Calculated properties

r²SCAN, for the best-conducting or the mean polarisation predicts that Zr₅AlSn₂ in I4/mcm (remark: above a zero of ε1 at 1.76 eV that is too damped to count) has a ħω_p of the lowest plasmon (most conductive polarisation or polarisation average) of 16.38 eV.
r²SCAN, for the best-conducting or the mean polarisation gives Y₃Si₄ in Cmcm (remark: above a zero of ε1 at 0.75 eV that is too damped to count) a ħω_p of the lowest plasmon (most conductive polarisation or polarisation average) of 15.53 eV.
r²SCAN+rVV10, for the best-conducting or the mean polarisation predicts that HfTiN2 in P4/mmm has a ħω_p of the lowest plasmon (most conductive polarisation or polarisation average) of 2.91 eV.
r²SCAN+rVV10, for the best-conducting or the mean polarisation gives Hf₃C₂O in C2/m (remark: above a zero of ε1 at 2.56 eV that is too damped to count) a ħω_p of the lowest plasmon (most conductive polarisation or polarisation average) of 19.80 eV.